Computed values

At the the learned potential PET-MAD, at its own relaxed structure and not DFT's level, Li5Pd6In5 (Pmmm) shows a volume of the structure optimised with an ML potential alone of 16.39 Å^3/atom, a MLIP formation energy of the MLIP-relaxed structure of -0.540 eV/atom and an energy above hull after MLIP-only relaxation of 47 meV atom⁻¹. At the a learned potential, which relaxed it where DFT didn't level, Li₂CaCdN₂ (P4̄m2) shows a volume of the structure optimised with an ML potential alone of 14.01 Å^3/atom, a MLIP formation energy of the MLIP-relaxed structure of -0.395 eV/atom and an energy above hull after MLIP-only relaxation of 78 meV atom⁻¹. According to a learned potential, which relaxed it where DFT didn't, Te₂S₃Cl₂ (C2) has a volume of the structure optimised with an ML potential alone of 28.17 Å^3/atom, a MLIP formation energy of the MLIP-relaxed structure of -0.164 eV/atom and an energy above hull after MLIP-only relaxation of 87 meV atom⁻¹. According to the learned potential PET-MAD, at its own relaxed structure and not DFT's, HfBBi (P3̄m1) has a volume of the structure optimised with an ML potential alone of 19.48 Å^3/atom, a MLIP formation energy of the MLIP-relaxed structure of -0.606 eV/atom and an energy above hull after MLIP-only relaxation of 26 meV atom⁻¹. According to a learned potential, which relaxed it where DFT didn't, Li2MnF4 (C2/m) has a volume of the structure optimised with an ML potential alone of 10.62 Å^3/atom, a MLIP formation energy of the MLIP-relaxed structure of -3.091 eV/atom and an energy above hull after MLIP-only relaxation of 30 meV atom⁻¹. According to the learned potential PET-MAD, at its own relaxed structure and not DFT's, Li₄SnO₄ (C2/m) has a volume of the structure optimised with an ML potential alone of 10.35 Å^3/atom, a MLIP formation energy of the MLIP-relaxed structure of -2.022 eV/atom and an energy above hull after MLIP-only relaxation of 29 meV atom⁻¹. According to a learned potential, which relaxed it where DFT didn't, ScZrGe (I4/mmm) has a volume of the structure optimised with an ML potential alone of 19.68 Å^3/atom, a MLIP formation energy of the MLIP-relaxed structure of -0.686 eV/atom and an energy above hull after MLIP-only relaxation of 105 meV atom⁻¹. At the a learned potential, which relaxed it where DFT didn't level, YNiH₃ (Pm3̄m) shows a volume of the structure optimised with an ML potential alone of 8.50 Å^3/atom, a MLIP formation energy of the MLIP-relaxed structure of -0.475 eV/atom and an energy above hull after MLIP-only relaxation of 73 meV atom⁻¹. According to a learned potential, which relaxed it where DFT didn't, Na₃Lu₃Te₂O₁₂ (P1) has a volume of the structure optimised with an ML potential alone of 12.10 Å^3/atom, a MLIP formation energy of the MLIP-relaxed structure of -2.540 eV/atom and an energy above hull after MLIP-only relaxation of -4 meV atom⁻¹. According to a learned potential, which relaxed it where DFT didn't, K₂AgFeI₆ (P2₁/c) has a volume of the structure optimised with an ML potential alone of 34.76 Å^3/atom, a MLIP formation energy of the MLIP-relaxed structure of -0.829 eV/atom and an energy above hull after MLIP-only relaxation of 44 meV atom⁻¹. At the a learned potential, which relaxed it where DFT didn't level, LiCaNiO₆H₅ (P1) shows a volume of the structure optimised with an ML potential alone of 7.95 Å^3/atom, a MLIP formation energy of the MLIP-relaxed structure of -1.471 eV/atom and an energy above hull after MLIP-only relaxation of 99 meV atom⁻¹. According to a learned potential, which relaxed it where DFT didn't, LuMgCo₂Si₄ (Amm2) has a volume of the structure optimised with an ML potential alone of 14.19 Å^3/atom, a MLIP formation energy of the MLIP-relaxed structure of -0.499 eV/atom and an energy above hull after MLIP-only relaxation of 67 meV atom⁻¹. According to a learned potential, which relaxed it where DFT didn't, Mg5NiRuO8 (P4/mmm) has a volume of the structure optimised with an ML potential alone of 9.51 Å^3/atom, a MLIP formation energy of the MLIP-relaxed structure of -2.312 eV/atom and an energy above hull after MLIP-only relaxation of 158 meV atom⁻¹. According to the learned potential PET-OMATPES, at its own relaxed structure and not DFT's, LiCrVO6 (I212121) has a volume of the structure optimised with an ML potential alone of 30.21 Å^3/atom, a MLIP formation energy of the MLIP-relaxed structure of -2.035 eV/atom and an energy above hull after MLIP-only relaxation of 114 meV atom⁻¹. According to a learned potential, which relaxed it where DFT didn't, CuHgO₂ (I4₁/a) has a volume of the structure optimised with an ML potential alone of 12.45 Å^3/atom, a MLIP formation energy of the MLIP-relaxed structure of -0.573 eV/atom and an energy above hull after MLIP-only relaxation of 35 meV atom⁻¹. According to the learned potential PET-OMATPES, at its own relaxed structure and not DFT's, Li₂V₈O₅N₅ (P6̄m2) has a volume of the structure optimised with an ML potential alone of 8.37 Å^3/atom, a MLIP formation energy of the MLIP-relaxed structure of -1.885 eV/atom and an energy above hull after MLIP-only relaxation of 32 meV atom⁻¹. According to a learned potential, which relaxed it where DFT didn't, Na₂MnIrO₆ (R3) has a volume of the structure optimised with an ML potential alone of 11.72 Å^3/atom, a MLIP formation energy of the MLIP-relaxed structure of -1.414 eV/atom and an energy above hull after MLIP-only relaxation of 28 meV atom⁻¹. At the a learned potential, which relaxed it where DFT didn't level, NaMnC3N3 (R-3) shows a volume of the structure optimised with an ML potential alone of 16.37 Å^3/atom, a MLIP formation energy of the MLIP-relaxed structure of 0.046 eV/atom and an energy above hull after MLIP-only relaxation of 326 meV atom⁻¹. According to a learned potential, which relaxed it where DFT didn't, Cs₂Cd₆Te₇ (R3̄) has a volume of the structure optimised with an ML potential alone of 35.16 Å^3/atom, a MLIP formation energy of the MLIP-relaxed structure of -0.556 eV/atom and an energy above hull after MLIP-only relaxation of 164 meV atom⁻¹. At the a learned potential, which relaxed it where DFT didn't level, Ba₃Fe₃B₂O₁₂ (P6̄2m) shows a volume of the structure optimised with an ML potential alone of 12.17 Å^3/atom, a MLIP formation energy of the MLIP-relaxed structure of -2.296 eV/atom and an energy above hull after MLIP-only relaxation of 120 meV atom⁻¹. According to a learned potential, which relaxed it where DFT didn't, LiCaCoO₆H₆ (P1) has a volume of the structure optimised with an ML potential alone of 7.91 Å^3/atom, a MLIP formation energy of the MLIP-relaxed structure of -1.577 eV/atom and an energy above hull after MLIP-only relaxation of 50 meV atom⁻¹. At the a learned potential, which relaxed it where DFT didn't level, Mg₂MnNCl₃ (P3m1) shows a volume of the structure optimised with an ML potential alone of 17.95 Å^3/atom, a MLIP formation energy of the MLIP-relaxed structure of -1.529 eV/atom and an energy above hull after MLIP-only relaxation of 93 meV atom⁻¹. According to the learned potential PET-MAD, at its own relaxed structure and not DFT's, Bi₂I₃Cl₃ (Fdd2) has a volume of the structure optimised with an ML potential alone of 39.72 Å^3/atom, a MLIP formation energy of the MLIP-relaxed structure of -0.836 eV/atom and an energy above hull after MLIP-only relaxation of 9 meV atom⁻¹. According to a learned potential, which relaxed it where DFT didn't, Rb₂PtAs₂ (Cmmm) has a volume of the structure optimised with an ML potential alone of 29.21 Å^3/atom, a MLIP formation energy of the MLIP-relaxed structure of -0.436 eV/atom and an energy above hull after MLIP-only relaxation of 86 meV atom⁻¹. According to a learned potential, which relaxed it where DFT didn't, Hf2FeRh5B2 (P4/mbm) has a volume of the structure optimised with an ML potential alone of 13.14 Å^3/atom, a MLIP formation energy of the MLIP-relaxed structure of -0.718 eV/atom and an energy above hull after MLIP-only relaxation of 91 meV atom⁻¹. At the the learned potential PET-MAD, at its own relaxed structure and not DFT's level, Li₂CaRu₃P₃ (Pmmn) shows a volume of the structure optimised with an ML potential alone of 16.77 Å^3/atom, a MLIP formation energy of the MLIP-relaxed structure of -0.854 eV/atom and an energy above hull after MLIP-only relaxation of 16 meV atom⁻¹. At the the learned potential PET-MAD, at its own relaxed structure and not DFT's level, RuRh2Be2Zn (P-3m1) shows a volume of the structure optimised with an ML potential alone of 11.60 Å^3/atom, a MLIP formation energy of the MLIP-relaxed structure of -0.342 eV/atom and an energy above hull after MLIP-only relaxation of 176 meV atom⁻¹. At the the learned potential PET-MAD, at its own relaxed structure and not DFT's level, Ba₂Cu₃O₅ (P6̄2m) shows a volume of the structure optimised with an ML potential alone of 16.15 Å^3/atom, a MLIP formation energy of the MLIP-relaxed structure of -1.505 eV/atom and an energy above hull after MLIP-only relaxation of 141 meV atom⁻¹. According to the learned potential PET-MAD, at its own relaxed structure and not DFT's, K₂Ga₄O₇ (P3̄1m) has a volume of the structure optimised with an ML potential alone of 11.89 Å^3/atom, a MLIP formation energy of the MLIP-relaxed structure of -2.077 eV/atom and an energy above hull after MLIP-only relaxation of -9 meV atom⁻¹. At the a learned potential, which relaxed it where DFT didn't level, BaInAlTe₄ (I4̄) shows a volume of the structure optimised with an ML potential alone of 35.85 Å^3/atom, a MLIP formation energy of the MLIP-relaxed structure of -0.960 eV/atom and an energy above hull after MLIP-only relaxation of 58 meV atom⁻¹. At the the learned potential PET-MAD, at its own relaxed structure and not DFT's level, CsCu4O4 (P-6m2) shows a volume of the structure optimised with an ML potential alone of 16.25 Å^3/atom, a MLIP formation energy of the MLIP-relaxed structure of -0.659 eV/atom and an energy above hull after MLIP-only relaxation of 189 meV atom⁻¹. At the a learned potential, which relaxed it where DFT didn't level, TiIr₂B₄ (Immm) shows a volume of the structure optimised with an ML potential alone of 9.35 Å^3/atom, a MLIP formation energy of the MLIP-relaxed structure of -0.475 eV/atom and an energy above hull after MLIP-only relaxation of 70 meV atom⁻¹.